Calculated properties

We ran PBEsol on a 3-atom Ag cluster on bare β-Mo2N(001) (lowest flat-lying form) and found that its r_min(Ag-Ag) within the cluster is 2.72 Å, its min. distance to a surface nitrogen atom is 2.42 Å, its net Bader charge of the cluster is -0.62 e, its net spin magnetization of the cluster by Hirshfeld partitioning is 0.0 μ_B and its metal–support adhesion energy of the whole cluster, with the free cluster held in its adsorbed shape (positive if bound) is 5.60 eV. When Ag4/Co(0001) (lowest-energy structure lying parallel to the surface) is calculated with RPBE, the r_min(Ag-Ag) within the cluster is 2.91 Å, the min. distance to a surface cobalt atom is 2.63 Å, the net Bader charge of the cluster is -0.14 e, the net spin magnetization of the cluster by Hirshfeld partitioning is 0.0 μ_B and the metal–support adhesion energy of the whole cluster, with the free cluster held in its adsorbed shape (positive if bound) is 4.37 eV. We ran r²SCAN+rVV10 on Ag_3 on clean TiN(100) (lowest-energy 3D or upright configuration) and found that its r_min(Ag-Ag) within the cluster is 2.61 Å, its min. distance to a surface nitrogen atom is 2.25 Å, its net Bader charge of the cluster is -0.21 e, its net spin magnetization of the cluster by Hirshfeld partitioning is 0.0 μ_B and its metal–support adhesion energy of the whole cluster, with the free cluster held in its adsorbed shape (positive if bound) is 2.48 eV. We ran r²SCAN+rVV10 on Ag_4 on clean InP(110) (lowest-energy 3D or upright configuration) (remark: an atom lies within the surface) and found that its r_min(Ag-Ag) within the cluster is 2.77 Å, its min. distance to a surface phosphorus atom is 2.50 Å, its net Bader charge of the cluster is 0.21 e, its net spin magnetization of the cluster by Hirshfeld partitioning is 0.0 μ_B and its metal–support adhesion energy of the whole cluster, with the free cluster held in its adsorbed shape (positive if bound) is 6.99 eV. We ran r²SCAN+rVV10 on a 2-atom Ag nanocluster on the CH3-capped Si(111) surface, one CH3 per top Si atom (lowest-energy structure lying parallel to the surface) (remark: the flat form may be barely stable, or a saddle) and found that its r_min(Ag-Ag) within the cluster is 2.54 Å, its min. distance to a surface hydrogen atom is 2.71 Å, its net Bader charge of the cluster is 0.04 e, its net spin magnetization of the cluster by Hirshfeld partitioning is 0.0 μ_B and its metal–support adhesion energy of the whole cluster, with the free cluster held in its adsorbed shape (positive if bound) is 0.36 eV. We ran r²SCAN+rVV10 on Ag_3/ML-WSe2 (ML = monolayer) (lowest-energy 3D or upright configuration) and found that its r_min(Ag-Ag) within the cluster is 2.60 Å, its min. distance to a surface selenium atom is 2.62 Å, its net Bader charge of the cluster is 0.28 e, its net spin magnetization of the cluster by Hirshfeld partitioning is 0.4 μ_B and its metal–support adhesion energy of the whole cluster, with the free cluster held in its adsorbed shape (positive if bound) is 1.53 eV. When Ag_6 on clean TiC(100) (lowest-energy 3D or upright configuration) is calculated with r²SCAN+rVV10, the r_min(Ag-Ag) within the cluster is 2.71 Å, the min. distance to a surface carbon atom is 2.19 Å, the net Bader charge of the cluster is 0.18 e, the net spin magnetization of the cluster by Hirshfeld partitioning is 0.0 μ_B and the metal–support adhesion energy of the whole cluster, with the free cluster held in its adsorbed shape (positive if bound) is 6.44 eV. When Ag_2 on clean AlN(10-10) (lowest-energy structure lying parallel to the surface) is calculated with r²SCAN+rVV10, the r_min(Ag-Ag) within the cluster is 2.63 Å, the min. distance to a surface nitrogen atom is 2.30 Å, the net Bader charge of the cluster is -0.24 e, the net spin magnetization of the cluster by Hirshfeld partitioning is 0.0 μ_B and the metal–support adhesion energy of the whole cluster, with the free cluster held in its adsorbed shape (positive if bound) is 2.80 eV. When a 3-atom Ag cluster on θ-TaN(0001), with a full layer of NH in the places of the next N (lowest heaped or upright form) is calculated with PBEsol (remark: an idealized termination), the r_min(Ag-Ag) within the cluster is 2.61 Å, the min. distance to a surface hydrogen atom is 2.20 Å, the net Bader charge of the cluster is 0.36 e, the net spin magnetization of the cluster by Hirshfeld partitioning is 0.0 μ_B and the metal–support adhesion energy of the whole cluster, with the free cluster held in its adsorbed shape (positive if bound) is 1.51 eV. We ran r²SCAN+rVV10 on a 3-atom Ag cluster on monolayer 1T-HfS2 (lowest heaped or upright form) and found that its r_min(Ag-Ag) within the cluster is 2.63 Å, its min. distance to a surface sulfur atom is 2.51 Å, its net Bader charge of the cluster is 0.61 e, its net spin magnetization of the cluster by Hirshfeld partitioning is 0.0 μ_B and its metal–support adhesion energy of the whole cluster, with the free cluster held in its adsorbed shape (positive if bound) is 2.78 eV. We ran r²SCAN+rVV10 on Ag3/Ag(111) (lowest-energy 3D or upright configuration) and found that its r_min(Ag-Ag) within the cluster is 2.66 Å, its min. distance to a surface silver atom is 2.75 Å, its net Bader charge of the cluster is 0.03 e, its net spin magnetization of the cluster by Hirshfeld partitioning is 0.0 μ_B and its metal–support adhesion energy of the whole cluster, with the free cluster held in its adsorbed shape (positive if bound) is 3.99 eV. When a 2-atom Ag cluster on bare NiSi(010), in the setting Pnma, whose b is the shortest axis (most stable structure found, including reactions with the surface) is calculated with r²SCAN+rVV10 (remark: may include a change of the surface itself; it reacts with the surface, and a lower structure may well be missing; the thin slab distorts; the surface is metastable, as it has a lower form), the r_min(Ag-Ag) within the cluster is 2.93 Å, the min. distance to a surface silicon atom is 2.47 Å, the net Bader charge of the cluster is -0.08 e, the net spin magnetization of the cluster by Hirshfeld partitioning is 0.0 μ_B and the metal–support adhesion energy of the whole cluster, with the free cluster held in its adsorbed shape (positive if bound) is 4.87 eV. We ran r²SCAN+rVV10 on Ag_6 on clean MgO(100) (lowest-energy 3D or upright configuration) and found that its r_min(Ag-Ag) within the cluster is 2.64 Å, its min. distance to a surface oxygen atom is 2.45 Å, its net Bader charge of the cluster is -0.32 e, its net spin magnetization of the cluster by Hirshfeld partitioning is 0.0 μ_B and its metal–support adhesion energy of the whole cluster, with the free cluster held in its adsorbed shape (positive if bound) is 2.46 eV. When Ag3/Al(111) (lowest-energy 3D or upright configuration) is calculated with r²SCAN+rVV10, the r_min(Ag-Ag) within the cluster is 2.67 Å, the min. distance to a surface aluminum atom is 2.59 Å, the net spin magnetization of the cluster by Hirshfeld partitioning is 0.0 μ_B and the metal–support adhesion energy of the whole cluster, with the free cluster held in its adsorbed shape (positive if bound) is 4.25 eV. When Ag_5 on clean GaAs(110) (lowest-energy structure lying parallel to the surface) is calculated with r²SCAN+rVV10 (remark: the flat form isn't level), the r_min(Ag-Ag) within the cluster is 2.70 Å, the min. distance to a surface gallium atom is 2.54 Å, the net Bader charge of the cluster is 0.28 e, the net spin magnetization of the cluster by Hirshfeld partitioning is 0.2 μ_B and the metal–support adhesion energy of the whole cluster, with the free cluster held in its adsorbed shape (positive if bound) is 6.75 eV. We ran r²SCAN+rVV10 on a 5-atom Ag cluster on monolayer MoS2 (lowest flat-lying form) (remark: the program warned about an electronic state; the flat form isn't level) and found that its r_min(Ag-Ag) within the cluster is 2.68 Å, its min. distance to a surface sulfur atom is 2.57 Å, its net Bader charge of the cluster is 0.55 e, its net spin magnetization of the cluster by Hirshfeld partitioning is 0.5 μ_B and its metal–support adhesion energy of the whole cluster, with the free cluster held in its adsorbed shape (positive if bound) is 2.26 eV. We ran r²SCAN+rVV10 on a 5-atom Ag cluster on Ru(0001), with a full layer of H in fcc hollows (lowest heaped or upright form) and found that its r_min(Ag-Ag) within the cluster is 2.67 Å, its min. distance to a surface hydrogen atom is 2.04 Å, its net Bader charge of the cluster is 0.69 e, its net spin magnetization of the cluster by Hirshfeld partitioning is 0.0 μ_B and its metal–support adhesion energy of the whole cluster, with the free cluster held in its adsorbed shape (positive if bound) is 5.68 eV. When Ag_3 on bare Ge(100)-p(2×2) with tilted (buckled) dimers (lowest-energy structure lying parallel to the surface) is calculated with r²SCAN+rVV10 (remark: may include a change of the surface itself), the r_min(Ag-Ag) within the cluster is 2.74 Å, the min. distance to a surface germanium atom is 2.56 Å, the net Bader charge of the cluster is 0.18 e, the net spin magnetization of the cluster by Hirshfeld partitioning is 0.0 μ_B and the metal–support adhesion energy of the whole cluster, with the free cluster held in its adsorbed shape (positive if bound) is 5.00 eV. When a 6-atom Ag cluster on Pt(111) (lowest flat-lying form) is calculated with r²SCAN+rVV10 (remark: the program warned about an electronic state), the r_min(Ag-Ag) within the cluster is 2.82 Å, the min. distance to a surface platinum atom is 2.72 Å, the net Bader charge of the cluster is 1.02 e, the net spin magnetization of the cluster by Hirshfeld partitioning is 0.0 μ_B and the metal–support adhesion energy of the whole cluster, with the free cluster held in its adsorbed shape (positive if bound) is 10.27 eV. When a 3-atom Ag cluster on the bare m-HfO2(-111) surface (lowest-energy 3D or upright configuration) is calculated with r²SCAN+rVV10, the r_min(Ag-Ag) within the cluster is 2.61 Å, the min. distance to a surface oxygen atom is 2.17 Å, the net Bader charge of the cluster is 0.09 e, the net spin magnetization of the cluster by Hirshfeld partitioning is 0.7 μ_B and the metal–support adhesion energy of the whole cluster, with the free cluster held in its adsorbed shape (positive if bound) is 2.21 eV. When Ag_4 supported on single-layer h-BN (lowest-energy structure lying parallel to the surface) is calculated with r²SCAN+rVV10, the r_min(Ag-Ag) within the cluster is 2.59 Å, the min. distance to a surface boron atom is 3.09 Å, the net Bader charge of the cluster is 0.05 e, the net spin magnetization of the cluster by Hirshfeld partitioning is 0.0 μ_B and the metal–support adhesion energy of the whole cluster, with the free cluster held in its adsorbed shape (positive if bound) is 0.80 eV. We ran PBEsol on a 2-atom Ag cluster on Ti(0001) (lowest flat-lying form) (remark: the program warned about an electronic state; the slab's magnetism may be an artefact) and found that its r_min(Ag-Ag) within the cluster is 2.92 Å, its min. distance to a surface titanium atom is 2.64 Å, its net spin magnetization of the cluster by Hirshfeld partitioning is 0.0 μ_B and its metal–support adhesion energy of the whole cluster, with the free cluster held in its adsorbed shape (positive if bound) is 5.04 eV. When Ag5/Cu(100) (lowest-energy 3D or upright configuration) is calculated with r²SCAN+rVV10, the r_min(Ag-Ag) within the cluster is 2.76 Å, the min. distance to a surface copper atom is 2.54 Å, the net Bader charge of the cluster is -0.18 e, the net spin magnetization of the cluster by Hirshfeld partitioning is 0.0 μ_B and the metal–support adhesion energy of the whole cluster, with the free cluster held in its adsorbed shape (positive if bound) is 8.29 eV. When a cluster of 6 Ag atoms on pristine, unpassivated wurtzite ZnO(10-10) (lowest-energy 3D or upright configuration) is calculated with r²SCAN+rVV10, the r_min(Ag-Ag) within the cluster is 2.65 Å, the min. distance to a surface oxygen atom is 2.41 Å, the net Bader charge of the cluster is 0.44 e, the net spin magnetization of the cluster by Hirshfeld partitioning is 0.0 μ_B and the metal–support adhesion energy of the whole cluster, with the free cluster held in its adsorbed shape (positive if bound) is 4.65 eV. We ran r²SCAN+rVV10 on Ag3/Ir(111) (lowest-energy 3D or upright configuration) and found that its r_min(Ag-Ag) within the cluster is 2.66 Å, its min. distance to a surface iridium atom is 2.74 Å, its net Bader charge of the cluster is 0.32 e, its net spin magnetization of the cluster by Hirshfeld partitioning is 0.0 μ_B and its metal–support adhesion energy of the whole cluster, with the free cluster held in its adsorbed shape (positive if bound) is 5.07 eV. When Ag5/W(110) (lowest-energy structure lying parallel to the surface) is calculated with r²SCAN+rVV10, the r_min(Ag-Ag) within the cluster is 2.85 Å, the min. distance to a surface tungsten atom is 2.70 Å, the net Bader charge of the cluster is -0.95 e, the net spin magnetization of the cluster by Hirshfeld partitioning is 0.0 μ_B and the metal–support adhesion energy of the whole cluster, with the free cluster held in its adsorbed shape (positive if bound) is 10.09 eV. When 2-atom Ag cluster supported on α-cristobalite SiO2(101) with a single-silanol density of 4.9 nm⁻² (lowest-energy 3D or upright configuration) is calculated with r²SCAN+rVV10, the r_min(Ag-Ag) within the cluster is 2.53 Å, the min. distance to a surface oxygen atom is 2.30 Å, the net Bader charge of the cluster is 0.08 e, the net spin magnetization of the cluster by Hirshfeld partitioning is 0.0 μ_B and the metal–support adhesion energy of the whole cluster, with the free cluster held in its adsorbed shape (positive if bound) is 0.95 eV. When Ag_5/graphene (lowest-energy 3D or upright configuration) is calculated with r²SCAN+rVV10, the r_min(Ag-Ag) within the cluster is 2.63 Å, the min. distance to a surface carbon atom is 2.64 Å, the net Bader charge of the cluster is 0.46 e, the net spin magnetization of the cluster by Hirshfeld partitioning is 0.2 μ_B and the metal–support adhesion energy of the whole cluster, with the free cluster held in its adsorbed shape (positive if bound) is 0.93 eV.